SiOCH model surface of methylated a-SiO₂ (2.8 Si-CH₃/nm², 1.4 OH/nm²), isopropanol adsorbed, slab cell with a surface area of 1.45 nm² by transition-state theory on HSE06-D3(BJ)//r2SCAN+rVV10 (remark: not checked against measurements; one patch of a glass that a learned potential made; the slab may have a lower form) -> molecular desorption activation energy from the local Arrhenius slope at 250 °C 0.73 eV, log10 of the rate coefficient for molecular desorption in s⁻¹ at 150 °C 8.2, log10 of the rate coefficient for molecular desorption in s⁻¹ at 250 °C 9.9, log10 of the rate coefficient for molecular desorption in s⁻¹ at 350 °C 11.0, log10 of the rate coefficient for molecular desorption in s⁻¹ at 450 °C 11.8